Compound, Space group, Method, Result
Mg3Ni3MnO8, R-3m, r2SCAN+U, site moments (Ni) 1.70 μB; site moments (Mn) -2.66 μB
YbFe(OH)2Cl2, Cm, r2SCAN+U+rVV10, site moments (Yb) 0.09 μB; site moments (Fe) 3.46 μB
La2NiGaO6, C2/m, r2SCAN+U, site moments (Ni) 1.06 μB
NiPt(NH3)4(C2O4)2·4H2O, I222, r2SCAN+U+rVV10, site moments (Ni) 1.72 μB
La2CoPt3As4, P-4m2, r2SCAN, site moments (La) -0.05 μB; site moments (Co) 1.67 μB
La3GaC, C2/m, r2SCAN, site moments (C) -0.04 μB
Y2NpO6, P42/mnm, r2SCAN, site moments (Np) 1.03 μB
TlNp(SO4)2, C2/m, r2SCAN, site moments (Np) 3.52 μB
Li2CaUF8, I-4, r2SCAN+U, site moments (U) 1.70 μB
SrCeCuS4, P21/m, r2SCAN, site moments (Ce) 0.23 μB
Ta3Fe, P2_1/m, r2SCAN, site moments (Fe) 0.56 μB
RbNa2CrH6, Pnnm, r2SCAN, site moments (Cr) 2.10 μB
CrCoRuGe, F-43m, r2SCAN, site moments (Cr) 2.11 μB; site moments (Co) 1.20 μB; site moments (Ru) -0.18 μB; site moments (Ge) -0.04 μB
W3MoFe8, P3m1, r2SCAN, site moments (Mo) 0.29 μB
Fe2Ni5Pd5, C2/m, r2SCAN, site moments (Fe) 3.33 μB
Rb3Ce3ZrSe8, R-3m, r2SCAN+rVV10, site moments (Ce) 1.01 μB
C9H6EuN3O7, P-1, r2SCAN+rVV10, site moments (Eu) 6.04 μB
Na2GaTiCl6, P1, r2SCAN+U+rVV10, site moments (Ti) 0.84 μB
Cu2NiSe4, P-1, r2SCAN, site moments (Ni) 0.58 μB
MoCrRhIr, Pmmm, r2SCAN, site moments (Mo) -0.68 μB; site moments (Cr) 2.46 μB; site moments (Rh) -0.15 μB; site moments (Ir) -0.12 μB
AgCu2MnSe4, I-42m, r2SCAN, site moments (Ag) -0.12 μB; site moments (Cu) -0.29 μB; site moments (Mn) 3.59 μB; site moments (Se) -0.19 μB
CuPdF4, P21/c, r2SCAN, site moments (Cu) 0.71 μB; site moments (Pd) 0.05 μB
NiPt2Zn, Cmmm, r2SCAN, site moments (Ni) 0.88 μB; site moments (Pt) 0.17 μB
Y3Sc, P-6m2, r2SCAN, site moments (Sc) 0.50 μB
RbRhNp2S4, Cmcm, r2SCAN, site moments (Rh) -0.36 μB; site moments (Np) 3.41 μB
SrVMnP2, I-4m2, r2SCAN, site moments (V) -1.44 μB; site moments (Mn) 3.47 μB; site moments (P) 0.04 μB
CuNi2Fe3(PO4)6, R3, r2SCAN+U, site moments (Cu) -1.09 μB
K2NaGdCl6, Fm-3m, r2SCAN+rVV10, site moments (Gd) 6.93 μB
Sr2V2OF10, Cmce, r2SCAN+U, site moments (O) -0.08 μB
C12H38CuN16O12, P-1, r2SCAN+rVV10, site moments (Cu) 0.59 μB
K3CrPu2Se6, C2/m, r2SCAN+rVV10, site moments (Cr) 3.12 μB; site moments (Pu) 4.81 μB
Y2MoO5, Pnma, r2SCAN+U, site moments (Mo) 1.19 μB